DFT results

## AsSiV6 [#200]
DFT (r2SCAN) results
formation energy per atom: -0.5 eV atom⁻¹

## Al3AuNi2 [#123]
DFT (r2SCAN) results
formation energy per atom: -0.5 eV atom⁻¹

## Mg3Pt12W [#123]
DFT (r2SCAN) results
formation energy per atom: -0.6 eV atom⁻¹

## AlB2Fe5Mn2 [#127]
DFT (r2SCAN) results
formation energy per atom: -0.1 eV atom⁻¹

## YSn5 [Pmmn]
DFT (r2SCAN) results
formation energy per atom: -0.2 eV atom⁻¹

## AlAuPdZn [#216]
DFT (r2SCAN) results
formation energy per atom: -0.5 eV atom⁻¹

## Cu5RhZn2 [#55]
DFT (r2SCAN) results
formation energy per atom: -0.1 eV atom⁻¹

## CuHfIn2 [#123]
DFT (r2SCAN) results
formation energy per atom: -0.2 eV atom⁻¹

## La7PdBr12 [R-3]
r²SCAN+rVV10 results
formation energy per atom: -1.9 eV atom⁻¹

## Mn2Rh3Zn [Cmmm]
DFT (r2SCAN) results
formation energy per atom: -0.4 eV atom⁻¹

## HfRaSe3 [#12]
r²SCAN+rVV10 results
formation energy per atom: -1.9 eV atom⁻¹

## GaInPdSr [#160]
DFT (r2SCAN) results
formation energy per atom: -0.6 eV atom⁻¹

## AgTa4Te8 [#166]
r²SCAN+rVV10 results
formation energy per atom: -0.3 eV atom⁻¹

## Sc5Mg2Rh2Cu [P4/mbm]
DFT (r2SCAN) results
formation energy per atom: -0.4 eV atom⁻¹

## Y2ScAuO [P4/mmm]
DFT (r2SCAN) results
formation energy per atom: -1.6 eV atom⁻¹

## Ag3SCl [P21]
DFT (r2SCAN) results
formation energy per atom: -0.3 eV atom⁻¹